{"compound": "KInSe2", "space_group": "R-3m", "method": "r2SCAN meta-GGA", "formation energy [eV per atom]": -1.06}
{"compound": "YCr2Ga2", "space_group": "I4/mmm", "method": "MACE-MPA-0 (machine-learned potential)", "formation energy [eV per atom]": -0.09}
{"compound": "ScCr2B6", "space_group": "P6/mmm, hexagonal", "method": "DFT-LDA", "remark": "doubtful: it includes the strain energy of another functional's geometry", "formation energy [eV per atom]": -0.54}
{"compound": "Ti3Mo5", "space_group": "P4/mmm", "method": "HSE06 hybrid DFT", "formation energy [eV per atom]": -0.08}
{"compound": "YLuSi2O7", "space_group": "C2, monoclinic", "method": "DFT (PBEsol)", "formation energy [eV per atom]": -3.25}
{"compound": "Sc4SnGeSe2", "space_group": "P2/m, monoclinic", "method": "LAK", "formation energy [eV per atom]": -1.13}
{"compound": "ZrNbNi2Si4", "space_group": "P4mm, tetragonal", "method": "BLYP", "remark": "doubtful: it includes the strain energy of another functional's geometry", "formation energy [eV per atom]": -0.38}
{"compound": "Hf5Ir4Pd", "space_group": "P4/mmm", "method": "DFT (PBEsol)", "formation energy [eV per atom]": -0.85}
{"compound": "WMo3SSe7", "space_group": "Pm, monoclinic", "method": "rev-vdW-DF2", "formation energy [eV per atom]": -0.69}
{"compound": "Ag2CdSiSe2Te2", "space_group": "Cm, monoclinic", "method": "HSE06 hybrid DFT", "formation energy [eV per atom]": -0.37}
{"compound": "Li2SiO3", "space_group": "Cmc2_1, orthorhombic", "measured": "formation enthalpy -1648.1 kJ/mol (298 K)", "method": "DFT-LDA", "remark": "doubtful: it includes the strain energy of another functional's geometry", "formation energy [eV per atom]": -2.77}
{"compound": "ZnGaSnAs3", "space_group": "Imm2, orthorhombic", "method": "r2SCAN meta-GGA", "formation energy [eV per atom]": -0.29}
{"compound": "Sc2ZnAl", "space_group": "P4/mmm, tetragonal", "method": "DFT (PBEsol)", "formation energy [eV per atom]": -0.44}
{"compound": "HfSn2PtS8", "space_group": "P3m1, trigonal", "method": "r2SCAN meta-GGA", "remark": "doubtful: it includes the strain energy of another functional's geometry", "formation energy [eV per atom]": -0.82}
{"compound": "AgCdF3", "space_group": "Pm-3m", "method": "SCAN", "formation energy [eV per atom]": -1.72}
{"compound": "MgCd2Hg2Te5", "space_group": "C2/m, monoclinic", "method": "DFT-LDA", "remark": "doubtful: it includes the strain energy of another functional's geometry", "formation energy [eV per atom]": -0.27}
{"compound": "In8B2AsPSb8", "space_group": "C222, orthorhombic", "method": "DFT (PBEsol)", "formation energy [eV per atom]": 0.14}
{"compound": "Ca2HfGeO6", "space_group": "I4/m", "method": "MS2", "formation energy [eV per atom]": -3.00}
{"compound": "Sc3Cu2Zn", "space_group": "P4/mmm, tetragonal", "method": "HSE06 hybrid DFT", "formation energy [eV per atom]": -0.32}
{"compound": "BaLi4As2", "space_group": "R-3m, rhombohedral", "method": "PET-OMat-S (machine-learned potential)", "formation energy [eV per atom]": -0.85}
{"compound": "PdAgSn", "space_group": "P4/nmm, tetragonal", "method": "SOGGA", "formation energy [eV per atom]": -0.28}
{"compound": "TiMoRuCo3", "space_group": "R3m, rhombohedral", "method": "RPA@r²SCAN", "remark": "doubtful: it includes the strain energy of another functional's geometry", "formation energy [eV per atom]": 0.01}
{"compound": "Pt5CdSi", "space_group": "P4/mmm", "method": "DFT (PBEsol)", "formation energy [eV per atom]": -0.43}
{"compound": "Nb2Co2GaBi", "space_group": "I-42d", "method": "r2SCAN meta-GGA", "formation energy [eV per atom]": -0.19}
{"compound": "C12H4I4Te2S4", "space_group": "P-1, triclinic", "method": "optB88-vdW", "remark": "doubtful: it includes the strain energy of another functional's geometry", "formation energy [eV per atom]": 0.21}
{"compound": "BaSrSn2Se4", "space_group": "P2/m, monoclinic", "method": "r2SCAN meta-GGA", "formation energy [eV per atom]": -1.33}
{"compound": "IrAgCuAl5", "space_group": "P3m1, trigonal", "method": "r2SCAN meta-GGA", "formation energy [eV per atom]": -0.34}
{"compound": "Hf4SnBN4", "space_group": "I4/m, tetragonal", "method": "DFT (PBEsol)", "formation energy [eV per atom]": -1.22}
{"compound": "C20H28O4", "space_group": "P-1, triclinic", "method": "r²SCAN+D4", "remark": "doubtful: it includes the strain energy of another functional's geometry", "formation energy [eV per atom]": -0.19}
{"compound": "La4PtSeS2", "space_group": "Imma, orthorhombic", "system": "46% unlike-species pairs, Imma ordering", "method": "PET-MAD-S 1.6 (machine-learned potential)", "formation energy [eV per atom]": -2.11}
{"compound": "Ca2In6Cd", "space_group": "P-3m1, trigonal", "method": "OFR2", "remark": "doubtful: it includes the strain energy of another functional's geometry", "formation energy [eV per atom]": -0.32}
{"compound": "InGa5P6", "space_group": "Pmm2, orthorhombic", "method": "DFT (PBEsol)", "formation energy [eV per atom]": -0.36}